Simulation summary

r2SCAN+rVV10 with HSE06 band edges gives phosphorus substituting for sulfur (PS) in SrAu₂S₂ (space group I4₁/amd) a PL FWHM (300 K, electron capture, initial charge 0) of 0.30 eV.
r2SCAN with HSE06 band edges gives hydrogen in an interstitial position (Hᵢ) in RbBS₃ (space group P2₁/c) a PL FWHM (300 K, electron capture, initial charge 0) of 0.52 eV.
r2SCAN with HSE06 band edges predicts that Cr on Al's site in Ba3Al4O9 (space group P-1) (site 2i at 0.26 0.72 0.43) has an emission bandwidth at 300 K for hole capture by a center of charge 0 of 0.81 eV.
r2SCAN with HSE06 band edges predicts that a missing molybdenum atom (VMo) in MgMoN₂ (space group P6₃/mmc) (remark: further charges may be stable) has a PL FWHM (300 K, electron capture, initial charge -1) of 0.25 eV.
r2SCAN+rVV10 with HSE06 band edges predicts that gallium substituting for germanium (GaGe) in ordered GeSe₀.₇₅S₀.₂₅ (space group P-1) (Wyckoff site 2i, x = 0.24, y = 0.87, z = 0.38) has a PL FWHM (300 K, electron capture, initial charge 0) of 0.31 eV.
r2SCAN+rVV10 with HSE06 band edges gives Ge on Sb's site in orthorhombic Sb2Se3 (space group Pnma) (site 4c at 0.36 0.25 0.96) a PL FWHM (300 K, electron capture, initial charge 0) of 0.34 eV.
r2SCAN with HSE06 band edges gives interstitial Mg in MgTa2O6 (space group P42/mnm) (remark: further charges may be stable) an emission bandwidth at 300 K for hole capture by a center of charge +1 of 0.72 eV.
r2SCAN with HSE06 band edges gives a gallium antisite on the copper site (GaCu) in CuAuGa₂O₄ (space group P-6m2) (remark: further charges may be stable) a PL FWHM (300 K, electron capture, initial charge +1) of 0.31 eV.